Relaxed structures from a DFT study of Ti substituting for Al at the coincidence interface of IrAl(110) with O-terminated α-quartz SiO2(0001)

They can include metastable forms and reference structures, such as a clean host or a free molecule. Learned potentials proposed many of the starting structures, and made any amorphous part.

A periodic cell (Al62Ir63O72Si30Ti), relaxed in r2SCAN with the first 38 atoms held:
228
Lattice="0 8.4671 0 -14.9678 0 0 -0.5509 -0.9643 24.3807" pbc="T T T"
Al -13.237 5.798 0.03
Ir -11.654 3.869 0.143
Al -4.306 5.952 0.079
Ir -8.662 8.091 0.149
Ir -5.742 3.913 0.219
Ir -14.893 3.962 0.206
Ir -8.649 4.043 0.19
Ir -2.746 4.045 0.237
Ir -14.695 8.234 0.212
Ir -11.917 8.236 0.198
Ir -2.844 8.154 0.217
Ir -5.69 8.269 0.213
Si -12.215 1.579 21.498
Si -9.733 5.807 21.552
Si -14.733 5.739 21.717
Si -7.29 1.727 21.75
Si -2.18 1.705 21.793
Si -4.706 5.992 21.775
O -13.592 0.952 21.983
O -0.994 4.904 22.312
O -10.976 5.304 22.412
O -5.91 1.82 22.624
O -8.476 5.984 22.592
O -3.346 6.146 22.655
O -8.473 1.477 22.832
O -11.264 1.665 22.831
O -3.3 1.253 22.92
O -0.937 1.65 22.893
O -5.817 5.534 22.92
O -13.713 5.913 22.992
Al -14.182 0.908 23.604
Al -2.096 5.154 23.636
Al -4.886 0.878 23.799
Al -7.585 5.045 23.811
Al -10.874 5.057 24.145
Al -10.785 0.637 24.218
Al -1.925 0.715 24.338
Al -7.863 0.76 24.372
Al -13.239 3.763 2.089
Al -10.241 3.79 2.135
Al -10.268 8.014 2.074
Al -1.269 8.019 2.146
Ir -14.769 1.713 2.199
Ir -11.745 1.67 2.181
Ir -8.777 1.663 2.151
Ir -5.779 1.687 2.212
Ir -2.784 1.677 2.189
Al -7.263 3.801 2.173
Al -4.269 3.779 2.193
Al -1.299 3.813 2.226
Ir -14.746 5.905 2.186
Ir -11.763 5.901 2.155
Ir -8.781 5.915 2.18
Ir -5.783 5.913 2.195
Ir -2.769 5.936 2.237
Al -13.278 8.04 2.214
Al -7.261 8.008 2.168
Al -4.277 8.041 2.224
Al -13.255 1.688 4.248
Al -10.285 1.679 4.232
Al -7.276 1.677 4.248
Al -13.271 5.916 4.237
Al -10.26 5.915 4.234
Al -7.29 5.919 4.247
Al -4.275 1.682 4.269
Al -1.288 1.685 4.253
Ir -14.749 3.793 4.306
Ir -11.768 3.802 4.27
Ir -8.772 3.779 4.277
Ir -5.78 3.798 4.301
Ir -2.787 3.801 4.31
Al -4.281 5.923 4.262
Al -1.271 5.927 4.276
Ir -14.764 8.042 4.303
Ir -11.762 8.014 4.276
Ir -8.783 8.036 4.276
Ir -5.782 8.025 4.303
Ir -2.771 8.032 4.32
Ir -8.769 5.904 6.349
Ir -14.761 1.665 6.389
Ir -11.768 1.677 6.353
Ir -8.784 1.678 6.355
Ir -5.775 1.664 6.365
Ir -2.78 1.676 6.374
Al -13.277 3.797 6.419
Al -10.274 3.793 6.398
Al -7.259 3.794 6.412
Al -4.294 3.795 6.416
Al -1.275 3.796 6.419
Ir -14.76 5.929 6.382
Ir -11.773 5.908 6.351
Ir -5.785 5.917 6.367
Ir -2.78 5.91 6.377
Al -13.262 8.031 6.43
Al -10.29 8.029 6.396
Al -7.284 8.027 6.41
Al -4.259 8.028 6.434
Al -1.292 8.035 6.476
Ir -11.752 3.797 8.439
Ir -8.767 3.804 8.443
Ir -2.797 3.809 8.441
Al -10.255 5.925 8.446
Ir -8.788 8.037 8.43
Al -13.245 1.71 8.498
Al -10.3 1.674 8.517
Al -7.277 1.697 8.459
Al -4.262 1.673 8.51
Al -1.306 1.673 8.543
Ir -14.799 3.807 8.472
Ir -5.753 3.797 8.471
Al -13.289 5.893 8.511
Al -7.269 5.898 8.532
Al -4.289 5.929 8.486
Al -1.296 5.943 8.544
Ir -11.771 8.034 8.476
Ir -5.799 8.024 8.467
Ir -2.788 8.037 8.522
Ir -14.728 8.037 8.558
Ir -11.751 5.85 10.448
Ir -5.773 1.649 10.477
Ir -8.788 1.684 10.492
Ir -14.727 1.764 10.515
Ir -8.778 5.951 10.529
Al -7.322 -0.396 10.615
Ir -2.852 1.497 10.622
Ir -11.755 1.716 10.578
Al -10.244 3.835 10.626
Ir -14.77 5.834 10.559
Ir -5.771 5.875 10.55
Ir -2.842 6.082 10.554
Ir -13.328 -0.42 10.95
Ir -4.114 3.807 10.925
Ir -1.44 3.783 10.882
Al -7.227 3.633 11.144
Al -13.223 3.744 11.219
Al -10.422 7.902 11.154
Ti -0.931 -0.357 11.307
Al -4.469 7.916 11.319
Al -7.27 5.894 12.531
Al -10.037 1.676 12.578
Al -4.571 1.816 12.602
Al -12.853 6.103 12.605
Al -2.113 5.19 12.801
Al -1.041 2.29 12.891
O -10.355 -0.046 13.018
O -7.522 4.163 13.004
O -13.109 4.316 13.018
O -4.832 0.014 13.095
O -1.075 0.38 13.161
O -2.213 3.698 13.835
O -9.504 2.599 13.916
O -1.995 6.536 13.904
O -6.849 6.872 13.852
O -14.72 2.512 14.032
O -12.129 6.713 14.039
O -4.495 2.469 14.18
Si -5.814 -0.488 14.346
Si -8.425 3.703 14.327
Si -13.721 3.674 14.431
Si -11.123 7.895 14.396
Si -1.354 7.884 14.492
O -6.659 0.768 14.899
Si -3.483 3.486 14.863
O -9.169 5.031 14.868
O -11.904 0.701 14.997
O -14.49 4.933 15.088
O -4.229 4.884 15.165
O -2.266 0.409 15.392
O -9.974 7.445 15.444
O -15.051 7.456 15.428
O -12.565 3.167 15.451
O -7.395 3.206 15.469
O -4.895 7.403 15.541
Si -6.913 1.803 16.11
Si -9.466 6.054 16.089
Si -12.054 1.802 16.168
O -2.813 2.906 16.205
Si -14.562 6.101 16.194
Si -4.48 6.034 16.275
Si -2.223 1.461 16.621
O -10.62 2.024 16.876
O -13.123 6.333 16.875
O -8.112 6.302 16.931
O -5.558 2.022 16.966
O -8.077 1.249 17.081
O -0.728 1.683 17.139
O -10.614 5.473 17.067
O -3.115 6.302 17.073
O -13.108 1.286 17.288
O -5.611 5.582 17.333
O -0.626 5.615 17.35
O -3.213 0.937 17.778
Si -9.475 1.442 17.86
Si -11.99 5.745 17.871
Si -7.064 5.73 18.012
Si -14.464 1.446 18.146
Si -2.021 5.803 18.136
Si -4.669 1.493 18.205
O -9.875 0.002 18.471
O -12.441 4.339 18.524
O -7.511 4.277 18.551
O -5.412 0.243 18.871
O -2.512 4.445 18.872
O -14.784 0.113 19.008
O -9.303 2.47 19.094
O -11.795 6.819 19.056
O -14.361 2.697 19.161
O -4.481 2.695 19.267
O -7.011 6.712 19.304
O -1.871 6.933 19.268
Si -10.799 -0.546 19.682
Si -8.433 3.66 19.726
Si -13.305 3.768 19.764
Si -3.513 3.782 19.949
Si -6.229 -0.537 20
Si -0.906 -0.499 20.029
O -11.601 0.69 20.304
O -9.392 4.779 20.347
O -14.104 4.989 20.443
O -1.886 0.637 20.647
O -4.481 4.882 20.637
O -7.242 0.47 20.734
O -12.379 3.066 20.875
O -7.485 3.091 20.916
O -9.935 7.255 20.861
O -2.628 3.072 21.109
O -5.172 7.374 21.106
O -15.151 7.22 21.246

A periodic cell (Al62Ir63O72Si30Ti), relaxed in r2SCAN with the first 38 atoms held:
228
Lattice="0 8.4671 0 -14.9678 0 0 -0.5509 -0.9643 24.3807" pbc="T T T"
Al -13.237 5.798 0.03
Ir -11.654 3.869 0.143
Al -4.306 5.952 0.079
Ir -8.662 8.091 0.149
Ir -5.742 3.913 0.219
Ir -14.893 3.962 0.206
Ir -8.649 4.043 0.19
Ir -2.746 4.045 0.237
Ir -14.695 8.234 0.212
Ir -11.917 8.236 0.198
Ir -2.844 8.154 0.217
Ir -5.69 8.269 0.213
Si -12.215 1.579 21.498
Si -9.733 5.807 21.552
Si -14.733 5.739 21.717
Si -7.29 1.727 21.75
Si -2.18 1.705 21.793
Si -4.706 5.992 21.775
O -13.592 0.952 21.983
O -0.994 4.904 22.312
O -10.976 5.304 22.412
O -5.91 1.82 22.624
O -8.476 5.984 22.592
O -3.346 6.146 22.655
O -8.473 1.477 22.832
O -11.264 1.665 22.831
O -3.3 1.253 22.92
O -0.937 1.65 22.893
O -5.817 5.534 22.92
O -13.713 5.913 22.992
Al -14.182 0.908 23.604
Al -2.096 5.154 23.636
Al -4.886 0.878 23.799
Al -7.585 5.045 23.811
Al -10.874 5.057 24.145
Al -10.785 0.637 24.218
Al -1.925 0.715 24.338
Al -7.863 0.76 24.372
Al -13.238 3.765 2.09
Al -10.238 3.792 2.134
Al -10.266 8.016 2.074
Al -1.269 8.021 2.146
Ir -14.769 1.715 2.199
Ir -11.743 1.673 2.18
Ir -8.775 1.664 2.151
Ir -5.777 1.69 2.215
Ir -2.784 1.68 2.19
Al -7.261 3.803 2.174
Al -4.267 3.782 2.196
Al -1.299 3.816 2.227
Ir -14.745 5.907 2.185
Ir -11.761 5.903 2.153
Ir -8.777 5.917 2.18
Ir -5.78 5.914 2.198
Ir -2.769 5.938 2.238
Al -13.277 8.043 2.212
Al -7.258 8.011 2.168
Al -4.277 8.044 2.224
Al -13.253 1.692 4.245
Al -10.282 1.682 4.23
Al -7.272 1.681 4.249
Al -13.267 5.918 4.234
Al -10.258 5.919 4.231
Al -7.284 5.923 4.25
Al -4.273 1.686 4.273
Al -1.287 1.69 4.253
Ir -14.747 3.798 4.306
Ir -11.764 3.805 4.27
Ir -8.768 3.782 4.277
Ir -5.776 3.802 4.309
Ir -2.784 3.804 4.317
Al -4.278 5.927 4.265
Al -1.27 5.93 4.276
Ir -14.762 8.045 4.303
Ir -11.76 8.018 4.275
Ir -8.779 8.039 4.274
Ir -5.778 8.028 4.306
Ir -2.771 8.037 4.321
Ir -8.767 5.907 6.345
Ir -14.757 1.677 6.386
Ir -11.765 1.679 6.352
Ir -8.78 1.685 6.353
Ir -5.773 1.664 6.375
Ir -2.775 1.682 6.38
Al -13.272 3.802 6.418
Al -10.272 3.797 6.396
Al -7.252 3.8 6.415
Al -4.288 3.802 6.425
Al -1.269 3.802 6.431
Ir -14.753 5.929 6.377
Ir -11.768 5.915 6.352
Ir -5.776 5.928 6.379
Ir -2.775 5.918 6.383
Al -13.261 8.036 6.431
Al -10.283 8.035 6.389
Al -7.283 8.032 6.409
Al -4.256 8.033 6.445
Al -1.291 8.041 6.465
Ir -11.749 3.803 8.436
Ir -8.764 3.807 8.442
Al -10.249 5.929 8.442
Ir -8.786 8.044 8.428
Al -13.246 1.716 8.499
Al -10.304 1.684 8.51
Al -7.278 1.704 8.465
Al -4.257 1.683 8.515
Al -1.295 1.69 8.534
Ir -14.776 3.823 8.492
Ir -5.748 3.807 8.478
Ir -2.793 3.817 8.456
Al -13.291 5.907 8.517
Al -7.275 5.906 8.514
Al -4.268 5.935 8.513
Al -1.274 5.942 8.518
Ir -14.732 8.044 8.52
Ir -11.766 8.038 8.483
Ir -5.787 8.03 8.499
Ir -2.796 8.046 8.535
Ir -11.74 5.837 10.442
Ir -14.739 1.715 10.505
Ir -8.809 1.687 10.493
Ir -5.775 1.677 10.483
Ir -8.764 5.946 10.526
Ir -5.791 5.88 10.548
Al -7.349 -0.378 10.618
Ir -2.834 1.535 10.62
Ir -11.759 1.741 10.58
Al -10.24 3.841 10.637
Ir -14.782 5.9 10.575
Ir -2.753 6.084 10.559
Ir -13.262 -0.416 10.863
Ir -4.108 3.831 10.932
Ir -1.402 3.775 10.923
Al -10.428 7.899 11.148
Al -7.264 3.621 11.171
Al -13.303 3.753 11.172
Ti -4.422 7.917 11.189
Al -1.087 -0.367 11.335
Al -7.292 5.887 12.54
Al -10.024 1.667 12.587
Al -4.569 1.824 12.601
Al -12.872 6.074 12.578
Al -2.134 5.153 12.834
Al -1.069 2.239 12.901
O -10.374 -0.052 13.011
O -7.531 4.152 13.017
O -13.143 4.29 12.992
O -4.821 -0.018 13.076
O -1.112 0.309 13.115
O -9.5 2.577 13.936
O -2.23 3.653 13.855
O -6.853 6.859 13.858
O -14.729 2.463 14.022
O -2.046 6.489 13.952
O -12.162 6.708 14.008
O -4.506 2.429 14.197
Si -5.807 -0.505 14.336
Si -8.426 3.687 14.342
Si -13.738 3.641 14.409
Si -11.148 7.877 14.383
Si -1.371 7.848 14.476
O -6.65 0.753 14.891
Si -3.5 3.452 14.883
O -9.172 5.013 14.879
O -11.922 0.679 14.998
O -14.509 4.891 15.083
O -4.25 4.849 15.177
O -2.249 0.407 15.378
O -12.568 3.148 15.423
O -15.054 7.424 15.398
O -9.997 7.42 15.426
O -7.386 3.192 15.474
O -4.878 7.387 15.521
Si -6.907 1.785 16.107
Si -9.474 6.045 16.091
Si -12.058 1.792 16.158
O -2.829 2.883 16.229
Si -14.566 6.074 16.174
Si -4.479 6.02 16.271
Si -2.222 1.438 16.623
O -13.123 6.31 16.849
O -10.621 2.016 16.86
O -8.121 6.309 16.929
O -5.556 2.004 16.966
O -8.079 1.231 17.07
O -0.73 1.671 17.146
O -10.615 5.464 17.075
O -3.115 6.285 17.07
O -13.108 1.291 17.29
O -5.618 5.595 17.331
O -0.623 5.609 17.346
O -3.215 0.901 17.773
Si -9.477 1.436 17.848
Si -11.998 5.74 17.865
Si -7.071 5.736 18.01
Si -14.462 1.444 18.15
Si -2.016 5.8 18.133
Si -4.662 1.481 18.204
O -9.883 0.001 18.464
O -12.445 4.337 18.523
O -7.515 4.281 18.547
O -5.415 0.243 18.88
O -2.502 4.447 18.88
O -14.774 0.112 19.015
O -11.81 6.826 19.042
O -9.302 2.469 19.079
O -14.364 2.696 19.164
O -4.464 2.691 19.255
O -7.019 6.714 19.305
O -1.867 6.939 19.258
Si -10.808 -0.548 19.675
Si -8.435 3.657 19.72
Si -13.308 3.767 19.765
Si -3.509 3.782 19.949
Si -6.234 -0.539 20.003
Si -0.905 -0.498 20.028
O -11.602 0.689 20.304
O -9.393 4.772 20.351
O -14.104 4.99 20.443
O -1.886 0.639 20.645
O -4.481 4.879 20.637
O -7.246 0.465 20.74
O -12.379 3.066 20.875
O -7.485 3.085 20.907
O -9.942 7.248 20.85
O -2.629 3.073 21.113
O -5.174 7.373 21.107
O -15.156 7.219 21.248

A periodic cell (Al62Ir63O72Si30Ti), relaxed in r2SCAN with the first 38 atoms held:
228
Lattice="0 8.4671 0 -14.9678 0 0 -0.5509 -0.9643 24.3807" pbc="T T T"
Al -13.237 5.798 0.03
Ir -11.654 3.869 0.143
Al -4.306 5.952 0.079
Ir -8.662 8.091 0.149
Ir -5.742 3.913 0.219
Ir -14.893 3.962 0.206
Ir -8.649 4.043 0.19
Ir -2.746 4.045 0.237
Ir -14.695 8.234 0.212
Ir -11.917 8.236 0.198
Ir -2.844 8.154 0.217
Ir -5.69 8.269 0.213
Si -12.215 1.579 21.498
Si -9.733 5.807 21.552
Si -14.733 5.739 21.717
Si -7.29 1.727 21.75
Si -2.18 1.705 21.793
Si -4.706 5.992 21.775
O -13.592 0.952 21.983
O -0.994 4.904 22.312
O -10.976 5.304 22.412
O -5.91 1.82 22.624
O -8.476 5.984 22.592
O -3.346 6.146 22.655
O -8.473 1.477 22.832
O -11.264 1.665 22.831
O -3.3 1.253 22.92
O -0.937 1.65 22.893
O -5.817 5.534 22.92
O -13.713 5.913 22.992
Al -14.182 0.908 23.604
Al -2.096 5.154 23.636
Al -4.886 0.878 23.799
Al -7.585 5.045 23.811
Al -10.874 5.057 24.145
Al -10.785 0.637 24.218
Al -1.925 0.715 24.338
Al -7.863 0.76 24.372
Al -13.235 3.767 2.09
Al -10.24 3.794 2.135
Al -10.267 8.018 2.077
Al -1.267 8.022 2.146
Ir -14.766 1.715 2.198
Ir -11.742 1.674 2.182
Ir -8.777 1.665 2.152
Ir -5.779 1.689 2.212
Ir -2.783 1.679 2.188
Al -7.265 3.804 2.173
Al -4.268 3.782 2.193
Al -1.298 3.816 2.225
Ir -14.744 5.908 2.185
Ir -11.761 5.907 2.154
Ir -8.781 5.92 2.181
Ir -5.783 5.915 2.195
Ir -2.768 5.939 2.235
Al -13.275 8.044 2.214
Al -7.262 8.011 2.169
Al -4.278 8.043 2.223
Al -13.251 1.693 4.248
Al -10.283 1.683 4.236
Al -7.274 1.681 4.25
Al -13.265 5.919 4.237
Al -10.259 5.92 4.237
Al -7.291 5.923 4.25
Al -4.274 1.686 4.268
Al -1.285 1.691 4.251
Ir -14.747 3.798 4.302
Ir -11.764 3.808 4.27
Ir -8.77 3.782 4.277
Ir -5.777 3.802 4.299
Ir -2.784 3.805 4.307
Al -4.278 5.927 4.26
Al -1.27 5.931 4.273
Ir -14.76 8.046 4.303
Ir -11.76 8.02 4.282
Ir -8.782 8.04 4.281
Ir -5.781 8.029 4.302
Ir -2.77 8.037 4.316
Ir -14.759 1.676 6.387
Ir -11.766 1.69 6.358
Ir -8.778 1.69 6.359
Ir -5.77 1.667 6.367
Ir -2.776 1.687 6.37
Al -13.278 3.802 6.41
Al -10.271 3.797 6.405
Al -7.249 3.798 6.402
Al -4.292 3.801 6.413
Al -1.266 3.802 6.423
Ir -14.76 5.929 6.376
Ir -11.77 5.908 6.36
Ir -8.767 5.901 6.355
Ir -5.777 5.923 6.367
Ir -2.776 5.913 6.372
Al -13.258 8.037 6.435
Al -10.286 8.036 6.401
Al -7.283 8.031 6.411
Al -4.257 8.034 6.43
Al -1.29 8.041 6.461
Ir -2.794 3.821 8.429
Ir -8.778 8.039 8.435
Al -13.248 1.712 8.499
Al -10.294 1.672 8.524
Al -7.267 1.699 8.462
Al -4.248 1.683 8.521
Al -1.301 1.693 8.544
Ir -14.778 3.821 8.491
Ir -11.749 3.803 8.46
Ir -8.758 3.809 8.464
Ir -5.751 3.802 8.466
Al -13.313 5.912 8.5
Al -10.253 5.944 8.463
Al -7.248 5.906 8.517
Al -4.273 5.936 8.507
Al -1.293 5.945 8.548
Ir -14.735 8.044 8.521
Ir -11.773 8.042 8.492
Ir -5.791 8.028 8.468
Ir -2.789 8.048 8.491
Ir -11.793 5.839 10.44
Ir -14.734 1.726 10.511
Ir -8.771 1.657 10.502
Ir -5.759 1.656 10.482
Ir -8.735 5.951 10.528
Al -7.287 -0.394 10.629
Ir -2.829 1.474 10.643
Ir -11.762 1.723 10.591
Ti -10.253 3.865 10.633
Ir -14.785 5.876 10.587
Ir -5.769 5.864 10.558
Ir -2.809 6.119 10.583
Ir -13.283 -0.414 10.896
Ir -4.097 3.807 10.91
Ir -1.437 3.778 10.885
Al -10.434 7.892 11.136
Al -7.225 3.615 11.174
Al -13.266 3.737 11.21
Al -4.496 7.91 11.329
Al -1.037 -0.386 11.357
Al -7.269 5.887 12.549
Al -9.999 1.646 12.592
Al -4.564 1.805 12.607
Al -12.871 6.074 12.601
Al -2.117 5.178 12.818
Al -1.072 2.233 12.88
O -10.36 -0.068 13.01
O -7.499 4.153 13.031
O -13.161 4.298 13.023
O -4.835 0.004 13.106
O -1.09 0.302 13.122
O -2.233 3.674 13.827
O -9.497 2.597 13.923
O -6.845 6.862 13.871
O -14.752 2.47 14.023
O -2.033 6.493 13.96
O -12.145 6.699 14.026
O -4.515 2.463 14.184
Si -8.414 3.696 14.344
Si -5.813 -0.495 14.36
Si -13.761 3.639 14.431
Si -11.135 7.875 14.389
Si -1.362 7.851 14.485
O -6.662 0.76 14.91
Si -3.497 3.476 14.865
O -9.166 5.023 14.874
O -11.911 0.682 14.992
O -14.529 4.885 15.115
O -4.244 4.872 15.174
O -2.245 0.415 15.377
O -12.589 3.138 15.439
O -15.051 7.427 15.417
O -9.986 7.428 15.437
O -7.395 3.199 15.493
O -4.889 7.402 15.553
Si -6.912 1.793 16.124
Si -9.466 6.047 16.093
Si -12.062 1.784 16.163
O -2.821 2.897 16.205
Si -14.568 6.077 16.196
Si -4.478 6.028 16.28
Si -2.217 1.456 16.613
O -10.625 2.014 16.865
O -13.118 6.309 16.856
O -8.112 6.304 16.932
O -5.555 2.012 16.976
O -8.079 1.238 17.09
O -0.724 1.689 17.137
O -10.609 5.463 17.075
O -3.111 6.29 17.075
O -13.107 1.269 17.291
O -5.61 5.584 17.342
O -0.618 5.623 17.377
O -3.205 0.924 17.77
Si -9.483 1.438 17.858
Si -11.991 5.736 17.868
Si -7.065 5.73 18.015
Si -14.465 1.439 18.146
Si -2.022 5.8 18.146
Si -4.658 1.482 18.207
O -9.886 0 18.468
O -12.442 4.332 18.524
O -7.516 4.277 18.551
O -5.401 0.232 18.875
O -2.511 4.438 18.877
O -14.795 0.105 19.002
O -11.805 6.817 19.049
O -9.312 2.471 19.089
O -14.356 2.686 19.166
O -4.471 2.683 19.271
O -7.016 6.711 19.307
O -1.888 6.929 19.282
Si -10.808 -0.551 19.679
Si -8.439 3.657 19.724
Si -13.306 3.764 19.766
Si -6.229 -0.539 20.001
Si -0.913 -0.502 20.03
Si -3.513 3.778 19.953
O -11.606 0.687 20.304
O -9.395 4.777 20.348
O -14.106 4.984 20.444
O -1.888 0.639 20.646
O -4.483 4.879 20.638
O -7.24 0.471 20.732
O -12.376 3.067 20.878
O -7.489 3.088 20.912
O -9.941 7.251 20.857
O -2.627 3.075 21.116
O -5.174 7.374 21.11
O -15.152 7.22 21.245

A slab (Al62Ir63O72Si30Ti), relaxed in r2SCAN with the first 38 atoms held:
228
Lattice="0 8.4671 0 -14.9678 0 0 0 0 37.18" pbc="T T F"
Si -12.215 1.579 15.008
Si -9.733 5.807 15.061
Si -14.733 5.739 15.227
Si -7.29 1.727 15.259
Si -2.18 1.705 15.303
Si -4.706 5.992 15.285
O -13.592 0.952 15.493
O -0.994 4.904 15.822
O -10.976 5.304 15.922
O -5.91 1.82 16.134
O -8.476 5.984 16.102
O -3.346 6.146 16.165
O -8.473 1.477 16.342
O -11.264 1.665 16.34
O -3.3 1.253 16.43
O -0.937 1.65 16.403
O -5.817 5.534 16.43
O -13.713 5.913 16.502
Al -14.182 0.908 17.114
Al -2.096 5.154 17.146
Al -4.886 0.878 17.309
Al -7.585 5.045 17.321
Al -10.785 0.637 17.728
Al -10.874 5.057 17.655
Al -1.925 0.715 17.847
Al -7.863 0.76 17.882
Al -13.788 4.834 17.921
Ir -12.205 2.905 18.034
Al -4.857 4.988 17.969
Ir -9.213 7.127 18.039
Ir -6.293 2.949 18.109
Ir -0.476 2.998 18.096
Ir -9.199 3.079 18.081
Ir -3.297 3.081 18.127
Ir -3.395 7.19 18.108
Ir -12.468 7.272 18.088
Ir -6.241 7.305 18.103
Ir -0.278 7.27 18.103
O -8.782 2.974 6.512
O -11.353 7.25 6.541
O -6.068 7.252 6.508
O -13.94 2.916 6.644
O -3.561 3.074 6.628
O -1.343 7.324 6.619
O -4.602 2.25 7.548
O -7.073 6.504 7.528
O -12.173 6.41 7.649
O -2.258 6.453 7.623
O -9.659 2.239 7.652
O -14.809 2.133 7.755
Si -8.687 3.486 8.043
Si -11.265 7.683 8.096
Si -6.127 7.718 8.054
Si -13.86 3.382 8.191
Si -3.712 3.449 8.193
Si -1.346 7.671 8.199
O -6.766 0.637 8.502
O -9.306 4.871 8.516
O -11.973 0.528 8.652
O -14.52 4.741 8.697
O -4.415 4.79 8.687
O -2.05 0.508 8.784
O -7.416 3.151 8.98
O -9.954 7.381 8.992
O -12.583 3.053 9.118
O -4.961 7.348 9.106
O -0.109 7.289 9.159
O -2.58 3.052 9.274
Si -6.921 1.76 9.643
Si -9.426 6.001 9.656
Si -12.031 1.679 9.777
Si -14.523 5.913 9.803
Si -4.468 5.965 9.784
Si -2.072 1.652 9.913
O -10.563 1.951 10.393
O -5.516 2.028 10.405
O -13.038 6.184 10.369
O -3.012 6.207 10.443
O -7.994 6.26 10.368
O -0.61 1.883 10.551
O -8.013 1.249 10.715
O -10.498 5.494 10.755
O -13.053 1.204 10.944
O -0.546 5.468 11.015
O -5.508 5.553 10.954
O -3.106 1.202 11.083
Si -9.444 1.413 11.431
Si -11.936 5.699 11.454
Si -7.003 5.727 11.534
Si -4.59 1.52 11.633
Si -2.014 5.739 11.629
Si -14.475 1.466 11.662
O -9.861 8.439 12.018
O -12.392 4.292 12.091
O -7.499 4.297 12.092
O -5.233 0.206 12.31
O -2.58 4.404 12.344
O -14.942 0.129 12.437
O -9.312 2.476 12.639
O -11.837 6.823 12.607
O -14.355 2.674 12.727
O -1.957 6.905 12.743
O -4.506 2.665 12.773
O -6.984 6.782 12.765
Si -10.816 7.914 13.217
Si -8.434 3.673 13.255
Si -13.298 3.753 13.312
Si -6.14 7.971 13.447
Si -3.546 3.759 13.459
Si -0.986 7.942 13.508
O -11.605 0.706 13.804
O -9.402 4.804 13.839
O -14.095 4.983 13.963
O -7.147 0.54 14.161
O -1.943 0.605 14.17
O -4.499 4.86 14.161
O -12.371 3.077 14.431
O -9.95 7.266 14.4
O -7.51 3.116 14.464
O -2.626 3.065 14.602
O -5.147 7.372 14.591
O -0.203 7.2 14.694
Al -13.788 2.793 19.975
Al -10.786 2.82 20.023
Al -10.814 7.044 19.96
Al -1.825 7.046 20.029
Ir -12.287 0.702 20.075
Ir -9.325 0.694 20.05
Ir -6.334 0.717 20.112
Ir -3.339 0.708 20.081
Ir -0.35 0.742 20.088
Al -7.812 2.832 20.065
Al -4.823 2.808 20.082
Al -1.851 2.842 20.113
Ir -12.309 4.929 20.05
Ir -9.327 4.946 20.082
Ir -6.335 4.945 20.097
Ir -0.328 4.936 20.076
Ir -3.325 4.965 20.133
Al -7.813 7.038 20.059
Al -13.822 7.068 20.099
Al -4.831 7.07 20.113
Al -13.791 0.716 22.127
Al -10.828 0.705 22.132
Al -7.832 0.705 22.145
Al -1.841 0.713 22.132
Al -13.817 4.938 22.123
Al -10.803 4.942 22.13
Al -4.829 0.709 22.16
Ir -12.309 2.827 22.168
Ir -9.318 2.807 22.186
Ir -6.332 2.825 22.21
Ir -3.34 2.827 22.202
Ir -0.327 2.818 22.192
Al -7.836 4.946 22.157
Al -4.835 4.947 22.159
Al -1.823 4.947 22.163
Ir -12.301 7.04 22.17
Ir -9.33 7.062 22.185
Ir -6.335 7.051 22.209
Ir -3.325 7.054 22.213
Ir -0.345 7.068 22.182
Ir -12.306 0.692 24.267
Ir -9.327 0.7 24.289
Ir -6.338 0.693 24.278
Ir -3.33 0.69 24.258
Ir -0.324 0.699 24.256
Al -13.804 2.821 24.293
Al -10.823 2.816 24.283
Al -7.815 2.825 24.305
Al -4.824 2.821 24.303
Al -1.834 2.815 24.29
Ir -12.312 4.934 24.255
Ir -9.319 4.933 24.282
Ir -6.325 4.945 24.302
Ir -3.33 4.928 24.29
Ir -0.339 4.939 24.27
Al -4.82 7.047 24.311
Al -13.807 7.052 24.26
Al -10.823 7.055 24.298
Al -7.842 7.053 24.303
Al -1.827 7.052 24.321
Ir -0.34 2.817 26.35
Al -13.806 0.716 26.406
Al -7.827 0.71 26.415
Al -4.859 0.692 26.371
Al -1.78 0.683 26.37
Ir -3.325 2.744 26.36
Ir -12.296 2.81 26.355
Ir -9.313 2.826 26.376
Ir -6.321 2.825 26.374
Al -13.822 4.919 26.383
Al -10.822 4.942 26.383
Al -7.821 4.94 26.442
Al -4.78 4.921 26.446
Al -1.874 4.93 26.432
Ir -12.33 7.053 26.393
Ir -9.349 7.059 26.409
Ir -6.35 7.052 26.391
Ir -3.329 7.066 26.375
Ir -0.289 7.055 26.369
Al -10.832 0.706 26.454
Ir -3.319 0.64 28.371
Ir -12.349 4.836 28.402
Ir -0.33 4.951 28.422
Ir -6.266 0.741 28.468
Ir -9.336 0.754 28.508
Ir -0.358 0.774 28.475
Ir -12.328 0.909 28.53
Ir -9.33 4.978 28.487
Ir -6.321 4.987 28.506
Ir -3.33 5.203 28.538
Al -13.94 2.846 28.641
Al -7.76 2.797 28.553
Al -10.762 2.921 28.561
Al -4.91 7.107 28.637
Al -1.656 7.098 28.623
Al -7.843 7.171 28.576
Ti -11.055 7.054 28.666
Ir -4.662 2.939 28.774
Ir -1.986 2.94 28.758
Ir -13.682 7.152 28.819
Al -10.808 0.849 30.414
Al -4.744 1.164 30.423
Al -1.892 1.169 30.421
Al -7.861 4.995 30.367
Al -13.757 5.365 30.352
Al -3.307 3.629 30.679
